Q: What does r2SCAN+rVV10 give for TiSn$_{3}$Sb$_{5}$ (Cmmm)?
A: The magnetization M is 0.00 Bohr magnetons per atom.

Task: estimate the DFT (r2SCAN) result for Ru2IrO5 (C2/m).
Answer: maximum atomic magnetic moment μ$_{max}$ 0.78 Bohr magnetons, magnetization 0.00 T and absolute value of the spin polarization at E$_{F}$ 0.00 %

Task: estimate the DFT (r2SCAN) result for HfTiN (Cmmm).
Answer: B$_{0}$ 208 GPa

Q: What does r2SCAN+rVV10 give for Zr$_{2}$N$_{2}$Te (P-3m1)?
A: The shear modulus is 74 GPa and the elastic modulus is 190 GPa.

Task: estimate the DFT (r2SCAN) result for TiNi$_{2}$Si$_{2}$Bi (Pm).
Answer: calculated density 7.16 g/cm3, ΔE vs. competing phases 114 meV per atom, cohesive energy of the solid 4.75 eV per atom and Fermi-level density of states 0.36 per eV per atom

Q: What does DFT (r2SCAN) give for MnTc3O8 (C222)?
A: The calculated density is 5.53 g/cm3, the ΔE vs. competing phases is 142 meV per atom, the cohesive energy of the solid is 5.33 eV per atom and the Fermi-level density of states is 0.19 per eV per atom.

Task: estimate the hybrid DFT (HSE06) result for Bi$_{2}$B$_{9}$S$_{9}$ (P2/m).
Answer: calculated min. direct gap 0.17 eV

Task: estimate the r2SCAN+rVV10 result for Ag$_{5}$TiS$_{4}$ (P-1).
Answer: atomic volume 19.1 Å^3/atom

Task: estimate the DFT (r2SCAN) result for MoRh$_{2}$Cu (I4/mmm).
Answer: formation energy from the elements -0.14 eV per atom

Task: estimate the DFT (r2SCAN) result for SrAu4S3 (Pnma).
Answer: calculated density 8.80 g/cm3, ΔE vs. competing phases 51 meV per atom, cohesive energy of the solid 3.69 eV per atom and Fermi-level density of states 0.14 per eV per atom

Task: estimate the hybrid DFT (HSE06) result for Mo$_{2}$SiO$_{5}$ (I4$_{1}$/amd).
Answer: formation energy from the elements -2.13 eV per atom

Q: What does DFT (r2SCAN) give for La8Ir5Cu (I-4)?
A: The magnetization M is 0.00 Bohr magnetons per atom.

Q: What does DFT (r2SCAN) give for Cr$_{5}$B (Pmmn)?
A: The atomic volume is 11.3 Å^3/atom.

Task: estimate the the RPA on the rivals' mixture (on r2SCAN's orbitals) result for Be$_{3}$CrN$_{4}$ (Pmn2$_{1}$).
Answer: RPA energy relative to competing phases 198 meV per atom

Task: estimate the DFT (r2SCAN) result for PtAu$_{2}$MoO$_{6}$ (C2/c).
Answer: formation energy from the elements -0.89 eV per atom

Q: What does DFT (r2SCAN) give for Co$_{4}$Ni$_{3}$Pd (P4/mmm)?
A: The formation energy from the elements is 0.02 eV per atom.